DFT results

Compound; Symmetry; Case; Theory; Remark; Result
Rb2TaNbO6; Fm-3m; -; PET-OMAD-S (machine-learned potential); -; "Voigt–Reuss–Hill shear modulus 117.1 GPa; Hill Young's modulus E_H 291.1 GPa; stiffness matrix element C11 388.4 GPa; stiffness matrix element C12 89.46 GPa; stiffness matrix element C44 99.35 GPa; Poisson's ratio ν_H in the Hill approximation 0.243"
Li3Al; I4/mmm; -; PET-MAD-S 1.6 (machine-learned potential); -; formation enthalpy -0.08 eV/atom
Ti3NiSi4; Pm; -0.75% uniaxial strain along [001]; DFT (PBE); -; "electronic DOS in a window of about ±0.2 eV centered on the Fermi energy 0.535 states/eV per atom; E_strain 0.077 meV per atom; longitudinal stress in uniaxial tension (+) or compression (−) -0.274 GPa"
ordered Ge1.5Si1.5N4; Pm; -3% biaxial strain in the (001) plane; PET-MAD-S 1.6+D3(BJ) (machine-learned potential); -; mean atomic volume 10.8 A^3/atom
ordered Ge0.25Si0.75O2; C2/m; -; r2SCAN+rVV10; doubtful: it includes the strain energy of another functional's geometry; formation enthalpy -2.71 eV/atom
Zr6TiGeO16; C2; -; r2SCAN meta-GGA; -; calculated band gap 4.00 eV
Ge2ZrSnO6; R3m; -; DFT (PBEsol); -; mean atomic volume 13.9 A^3/atom
NbZrTi2O8; Imm2; -; SevenNet-0 (machine-learned potential); -; bulk modulus B 189 GPa